DFT results

Calculations on YZr2Rh [P4mm] with DFT-PBEsol yield a density of states within about 0.2 eV of the Fermi level of 1.270 states/eV per atom, a mean Fermi velocity of 2.533 10⁵ m/s, a shear modulus (Hill average) of 34.27 GPa, a Young's modulus (Hill average) of 91.54 GPa, an elastic constant C11 of 148.2 GPa and an elastic constant C12 of 77.41 GPa.

With hybrid DFT (HSE06), we obtain for Fe$_{7}$Pd [Im-3m] a density of states within about 0.2 eV of the Fermi level of 0.506 states/eV per atom, a spin polarisation near the Fermi level of -58.50 % and a largest spin moment on one atom of 3.163 μB.